First-principles data

compound	case	method	remark	result
wet-etch step in which aqueous HF₂⁻ breaks the Si-Ge bond of the SiGe cluster model SiF₃-GeH₃	plus 3 explicit H2O, etchant conc. 1 M, proceeding associatively	ωB97M-V/C-PCM//B3LYP-D4	this method missed its lab check; the change with temperature is unreliable; ωB97M-V's barriers for Ge and SiGe are far above those from measured etch rates	log10 of the per-bond transition state theory rate in s⁻¹ at 80 °C in 1 M etchant 5.9
NH₃-facilitated water attack on cluster-modeled SiO₂ (Si(OSiH₃)₂(OH)-OSiH₃) with Si-O bond rupture in an aqueous medium	plus 3 explicit H2O, etchant conc. 1 M, proceeding associatively	ωB97M-V/C-PCM//B3LYP-D4	this method missed its lab check; the change with temperature is unreliable	log10 of the per-bond transition state theory rate in s⁻¹ at 80 °C in 1 M etchant 1.8
the aqueous cleavage of the Si-C bond of SiF3-CH3 (a cluster model of a low-k organosilicate) by OH⁻	3 further explicit waters, etchant at 1 mol/L, associative path	ωB97M-V/C-PCM//B3LYP-D4	this method missed its lab check; the change with temperature is unreliable	log10 of the per-bond transition state theory rate in s⁻¹ at 80 °C in 1 M etchant -7.4
Si–O bond cleavage in SiF₃-OSiH₃ (a cluster model of SiO₂) by HCl in aqueous solution	3 more waters included explicitly, 1 mol dm⁻³ etchant with its components already associated, proceeds associatively	PBE0-D3(BJ)/SMD//B3LYP-D4	this method missed its lab check; the change with temperature is unreliable	log10 of the Eyring rate constant per bond (s⁻¹) at 80 °C and 1 M preassociated etchant -1.0
aqueous hydrolysis of the silicon model compound Si(OH)₃-SiH₃ at the Si-Si bond	associative mechanism, in pure water, 2 extra water molecules treated explicitly	ωB97M-V/C-PCM//B3LYP-D4	this method missed its lab check; the change with temperature is unreliable	common logarithm of the transition-state theory (TST) rate per bond per second in pure water at 80 °C -3.9; common logarithm of the transition-state theory (TST) rate per bond per second in pure water at 160 °C -2.7
aqueous-phase reaction of HF₂⁻ with Si(OH)₃-SiH₃ (Si cluster model) that breaks the Si-Si bond	plus 6 explicit H2O, etchant conc. 1 M, proceeding associatively	LC-ωPBE-D3(BJ)/SMD//B3LYP-D4	this method missed its lab check; the change with temperature is unreliable	log10 of the per-bond transition state theory rate in s⁻¹ at 80 °C in 1 M etchant -0.6
the aqueous cleavage of the Zr-N bond of Zr(OH)3-NH2 (a cluster model of the oxidised surface of a nitride of Zr) by HF2⁻	3 further explicit waters, etchant at 1 mol/L, a path on which the metal first binds the new group	ωB97M-V/C-PCM//B3LYP-D4	this method missed its lab check; the change with temperature is unreliable; the metal has fewer neighbors than in many solids, so may react far more easily than its film; the metal may hold too few waters; ωB97M-V's barriers on metals are below measured ones	log10 of the per-bond transition state theory rate in s⁻¹ at 80 °C in 1 M etchant 4.5
aqueous acid attack by H₃O⁺ on cluster-modeled B₂O₃ (B(OH)₂-OB(OH)₂) with hydrolytic B-O bond rupture	plus 3 explicit H2O, etchant conc. 1 M, proceeding associatively	LC-ωPBE-D3(BJ)/SMD//B3LYP-D4	this method missed its lab check; the change with temperature is unreliable; probably too high, as the hydronium must stay beside the bond	log10 of the per-bond transition state theory rate in s⁻¹ at 80 °C in 1 M etchant 1.3; log10 of the per-bond transition state theory rate in s⁻¹ at 160 °C in 1 M etchant 1.6
hydrolysis of the Si–H bond of the silicon cluster model SiH(SiH₃)₂-H in water	1 further explicit water, in pure water, direct path with no adduct	PBE0-D3(BJ)/SMD//B3LYP-D4	this method missed its lab check; the change with temperature is unreliable	common logarithm of the transition-state theory (TST) rate per bond per second in pure water at 80 °C -10.9; common logarithm of the transition-state theory (TST) rate per bond per second in pure water at 160 °C -7.9
aqueous cleavage of the Si-C bond of Si(OH)3-CH2SiH3 (a cluster model of SiC or SiCO) by water (helped by ethylenediamine)	plus 3 explicit H2O, etchant conc. 1 M, proceeding associatively	PBE0-D3(BJ)/SMD//B3LYP-D4	this method missed its lab check; the change with temperature is unreliable	log10 of the per-bond transition state theory rate in s⁻¹ at 80 °C in 1 M etchant -5.8
aqueous oxidation of the Si-Si bond of SiH2(OH)-Si(GeH3)3 (a cluster model of SiGe) by peracetic acid	reactants plus 3 explicit H2O, etchant conc. 1 M, multistep oxidative route	ωB97M-V/C-PCM//B3LYP-D4	this method missed its lab check; the change with temperature is unreliable	log10 of the per-bond transition state theory rate in s⁻¹ at 80 °C in 1 M etchant -2.6
Si-H oxidation of SiF₃-H by HO₂⁻(aq)	reactants plus 3 explicit H2O, etchant conc. 1 M, multistep oxidative route	LC-ωPBE-D3(BJ)/SMD//B3LYP-D4	this method missed its lab check; the change with temperature is unreliable	log10 of the per-bond transition state theory rate in s⁻¹ at 80 °C in 1 M etchant -2.8
Ge–Ge bond oxidation by H₂O₂ in water (GeH(SiH₃)₂-GeH₃ cluster model of SiGe)	one-step oxidation pathway at c_etchant = 1 M, model with 3 additional explicit H₂O	r2SCAN-D4/SMD//B3LYP-D4	this method missed its lab check; the change with temperature is unreliable; B3LYP-D4 and ωB97M-V disagree, so the saddle may be misplaced; ωB97M-V's barriers for Ge and SiGe are far above those from measured etch rates	log10 of the per-bond transition state theory rate in s⁻¹ at 80 °C in 1 M etchant -5.7
the aqueous cleavage of the Si-Cl bond of SiCl2(OH)-Cl by HF	3 further explicit waters, etchant at 1 mol/L, associative path	ωB97M-V/C-PCM//B3LYP-D4	this method missed its lab check; the change with temperature is unreliable	log10 of the per-bond transition state theory rate in s⁻¹ at 80 °C in 1 M etchant 4.1
Ge–O scission by HF(aq) + H₃O⁺(aq) in the Ge(OH)₃-OSi(OH)₃ cluster representing the oxide of SiGe	3 more waters included explicitly, 1 mol dm⁻³ etchant with its components already associated, proceeds associatively	ωB97M-V/C-PCM//B3LYP-D4	this method missed its lab check; the change with temperature is unreliable	log10 of the Eyring rate constant per bond (s⁻¹) at 80 °C and 1 M preassociated etchant 6.4
NH₄⁺-assisted Si–O cleavage by aqueous HF₂⁻ in the Si(OSiH₃)(OH)₂-OSiH₃ model of SiO₂	3 more waters included explicitly, 1 mol dm⁻³ etchant with its components already associated, proceeds associatively	r2SCAN-D4/SMD//B3LYP-D4	this method missed its lab check; the change with temperature is unreliable	log10 of the Eyring rate constant per bond (s⁻¹) at 80 °C and 1 M preassociated etchant 3.8
Si–N bond cleavage in Si(NH₂)₃-NH₂ (silicon nitride cluster model) via acid hydrolysis with aqueous H₃O⁺	plus 3 explicit H2O, etchant conc. 1 M, proceeding associatively	LC-ωPBE-D3(BJ)/SMD//B3LYP-D4	this method missed its lab check; the change with temperature is unreliable; ωB97M-V's Si-N barriers are far below those from measured etch rates	log10 of the per-bond transition state theory rate in s⁻¹ at 80 °C in 1 M etchant 6.4; log10 of the per-bond transition state theory rate in s⁻¹ at 160 °C in 1 M etchant 7.8
aqueous cleavage of the Ge-H bond of GeH(GeH3)2-H (a cluster model of germanium) by water (helped by ethylenediamine)	plus 3 explicit H2O, etchant conc. 1 M, proceeding associatively	ωB97M-V/C-PCM//B3LYP-D4	this method missed its lab check; the change with temperature is unreliable; rough, as its top isn't a saddle; ωB97M-V's barriers for Ge and SiGe are far above those from measured etch rates	log10 of the per-bond transition state theory rate in s⁻¹ at 80 °C in 1 M etchant -12.6
the aqueous cleavage of the Si-Si bond of Si(OSiH3)2(SiH3)-SiH3 (a cluster model of silicon under its native oxide) by HF	3 further explicit waters, etchant at 1 mol/L, associative path	PBE0-D3(BJ)/SMD//B3LYP-D4	this method missed its lab check; the change with temperature is unreliable	log10 of the per-bond transition state theory rate in s⁻¹ at 80 °C in 1 M etchant -1.1
the aqueous cleavage of the Ge-O bond of GeCl3-OGeH3 (a cluster model of GeO2) by HCl	3 further explicit waters, etchant at 1 mol/L, its parts already together, associative path	PBE0-D3(BJ)/SMD//B3LYP-D4	this method missed its lab check; the change with temperature is unreliable	log10 of the Eyring rate constant per bond (s⁻¹) at 80 °C and 1 M preassociated etchant 2.8
the aqueous cleavage of the P-O bond of PO(OH)2-OPO(OH)2 (a cluster model of phosphosilicate glass) by HF with H3O⁺	3 further explicit waters, etchant at 1 mol/L, its parts already together, associative path	PBE0-D3(BJ)/SMD//B3LYP-D4	this method missed its lab check; the change with temperature is unreliable	log10 of the Eyring rate constant per bond (s⁻¹) at 80 °C and 1 M preassociated etchant 0.8
Ge–Si bond cleavage by aqueous OH⁻ in Ge(OSiH₃)(SiH₃)₂-SiH₃ (a cluster model of SiGe beneath its native oxide)	plus 3 explicit H2O, etchant conc. 1 M, proceeding associatively	r2SCAN-D4/SMD//B3LYP-D4	this method missed its lab check; the change with temperature is unreliable; rough, as its top isn't a saddle; ωB97M-V's barriers for Ge and SiGe are far above those from measured etch rates	log10 of the per-bond transition state theory rate in s⁻¹ at 80 °C in 1 M etchant -4.3
cleavage by HF₂⁻ in water of the Si–N bond of a corner SiF-NH unit in the silicon nitride cage cluster Si₄(NH)₆ with its remaining corners capped by H	plus 3 explicit H2O, etchant conc. 1 M, proceeding associatively	ωB97M-V/C-PCM//B3LYP-D4	this method missed its lab check; the change with temperature is unreliable; ωB97M-V's Si-N barriers are far below those from measured etch rates	log10 of the per-bond transition state theory rate in s⁻¹ at 80 °C in 1 M etchant 4.0
aqueous cleavage of the Ge-Ge bond of GeH2(GeH3)-GeH3 (a cluster model of germanium) by HO2⁻ (keeping its O-O bond)	1 M etchant, +3 explicit H2O, direct reaction, no adduct formed	ωB97M-V/C-PCM//B3LYP-D4	this method missed its lab check; the change with temperature is unreliable; ωB97M-V's barriers for Ge and SiGe are far above those from measured etch rates	log10 of the per-bond transition state theory rate in s⁻¹ at 80 °C in 1 M etchant -3.2
Si–H bond cleavage in SiH₃-H by OH⁻ in aqueous solution	plus 3 explicit H2O, etchant conc. 1 M, proceeding associatively	DLPNO-CCSD(T)/CBS//B3LYP-D4 plus ωB97M-V/SMD solvation	this method missed its lab check; the change with temperature is unreliable	log10 of the per-bond transition state theory rate in s⁻¹ at 80 °C in 1 M etchant 0.7
the aqueous cleavage of the Si-N bond of Si(CH3)(NH2)2-NHSiH3 (a cluster model of SiCN) by acid hydrolysis with H3O⁺	3 further explicit waters, etchant at 1 mol/L, associative path	PBE0-D3(BJ)/SMD//B3LYP-D4	this method missed its lab check; the change with temperature is unreliable; probably overstates the barrier, as another protonated group would leave first; ωB97M-V's Si-N barriers are far below those from measured etch rates	log10 of the per-bond transition state theory rate in s⁻¹ at 80 °C in 1 M etchant 3.3; log10 of the per-bond transition state theory rate in s⁻¹ at 160 °C in 1 M etchant 4.9
the aqueous cleavage of the Si-N bond of Si(NH2)3-N(CH3)2 (a cluster model of SiCN) by HF2⁻	3 further explicit waters, etchant at 1 mol/L, associative path	PBE0-D3(BJ)/SMD//B3LYP-D4	this method missed its lab check; the change with temperature is unreliable; ωB97M-V's Si-N barriers are far below those from measured etch rates	log10 of the per-bond transition state theory rate in s⁻¹ at 80 °C in 1 M etchant 6.7
GeH(GeH₃)₂-H + HO₂⁻ reaction (aqueous Ge–H oxidation, Ge cluster model)	one-step oxidation pathway at c_etchant = 1 M, model with 2 additional explicit H₂O	LC-ωPBE-D3(BJ)/SMD//B3LYP-D4	this method missed its lab check; the change with temperature is unreliable; B3LYP-D4 and ωB97M-V disagree, so the saddle may be misplaced; ωB97M-V's barriers for Ge and SiGe are far above those from measured etch rates	log10 of the per-bond transition state theory rate in s⁻¹ at 80 °C in 1 M etchant -12.9
GeH₂(GeH₃)–OH + HF reaction in water (Ge–O cleavage, cluster model of Ge)	plus 3 explicit H2O, etchant conc. 1 M, proceeding associatively	ωB97M-V/C-PCM//B3LYP-D4	this method missed its lab check; the change with temperature is unreliable	log10 of the per-bond transition state theory rate in s⁻¹ at 80 °C in 1 M etchant 0.5
the aqueous cleavage of the Ga-O bond of [Ga(OH)3-OSi(OH)3]⁻ (a cluster model of a silicate of Ga) by acid hydrolysis with H3O⁺	3 further explicit waters, etchant at 1 mol/L, hydrolysis	LC-ωPBE-D3(BJ)/SMD//B3LYP-D4	this method missed its lab check; the change with temperature is unreliable; the metal has fewer neighbors than in many solids, so may react far more easily than its film; the metal may hold too few waters; ωB97M-V's barriers on metals are below measured ones; forms with a further bridge, which can be much lower, were left out	log10 of the per-bond transition state theory rate in s⁻¹ at 80 °C in 1 M etchant 7.6; log10 of the per-bond transition state theory rate in s⁻¹ at 160 °C in 1 M etchant 7.7
aqueous-phase scission of the silicon–nitrogen bond in Si(CH₃)₂(NH₂)-NHSiH₃ (a molecular model for SiCN) by the F⁻ ion	plus 3 explicit H2O, etchant conc. 1 M, proceeding associatively	ωB97M-V/C-PCM//B3LYP-D4	this method missed its lab check; the change with temperature is unreliable; ωB97M-V's Si-N barriers are far below those from measured etch rates	log10 of the per-bond transition state theory rate in s⁻¹ at 80 °C in 1 M etchant -3.6
cleavage of the Si-Si bond in the silicon model cluster Si(SiH₃)F₂-SiH₃ by HF assisted by a second HF in water	3 more waters included explicitly, 1 mol dm⁻³ etchant with its components already associated, proceeds associatively	LC-ωPBE-D3(BJ)/SMD//B3LYP-D4	this method missed its lab check; the change with temperature is unreliable	log10 of the Eyring rate constant per bond (s⁻¹) at 80 °C and 1 M preassociated etchant -4.6